First-principles data

Calculations on Cr2AlYSr2O7 in Ima2 with r²SCAN+U yield a hole effective mass along the a axis of 0.78 m_0, a hole effective mass along the b axis of 12 m_0 and a hole effective mass along the c axis of 12 m_0.